First-principles data

## amorphous In-Ga-Zn oxide (In:Ga:Zn = 2:3:1), 24 In atoms, defect-free, quenched sample 8
DFT (r2SCAN) results
remark: not checked against measurements; a learned potential made the glass
initial-state In 1s core-level shift (CLS) from the mean binding energy of all In sites, averaged over the 10 with 5 O nearest neighbours: 0.03 eV
initial-state In 1s core-level shift (CLS) from the mean binding energy of all In sites, averaged over the 13 with 6 O nearest neighbours: -0.01 eV